Calculated properties

1. Hf3B2 [P4/mbm]: DFT (PBEsol) energy of formation -0.5 eV/atom
2. BiAgLaF [P4/nmm]: PET-MAD-S 1.6 (machine-learned potential) energy of formation -1.8 eV/atom